First-principles data

formula, symmetry, case, method, result
BaLuCuSe₃, "Pnma, orthorhombic", -, r2SCAN meta-GGA, computed min. direct gap 1.01 eV
Fe₅Co₄, "I4/mmm, tetragonal", -, r2SCAN meta-GGA, B0 199 GPa
La₃RhC₄, "C2/m, monoclinic", -, r²SCAN+rVV10, volume 17.6 A^3/atom
Ta₄Se₉, "Cm, monoclinic", spin-paired calculation, r²SCAN+D4, theoretical density 6.95 g/cm^3; DOS(EF) 0.582 per eV per atom
Ti₂CdN, "P3̄m1, trigonal", -, DFT (PBEsol), volume 14.0 A^3/atom
VO(NO3)3, P21/c, (001) surface, r²SCAN+rVV10, γ_surf 0.16 J m-2
ThCr2Si2-type BaPd₂As₂, -, -, r2SCAN meta-GGA, volume 21.3 A^3/atom
(001)-oriented La₃GeTe₂ surface, "Immm, orthorhombic", -, RPBE, DFT (RPBE) adsorption energy for H* 0.03 eV
Bi7Cu8Au(P2Se6)8, C2, -, HSE06+D3, volume 23.7 A^3/atom
(101̄4)-oriented CaZrO₃ surface, "R3c, rhombohedral", -, r2SCAN meta-GGA, γ_surf 1.47 J m-2
AlTaO₄, "I4₁md, tetragonal", -, r2SCAN meta-GGA, rigidity modulus 129 GPa; modulus of elasticity 328 GPa
Mg₂Cr₃N₅, "R3̄m, rhombohedral", -, r2SCAN meta-GGA, formation enthalpy -0.85 eV/atom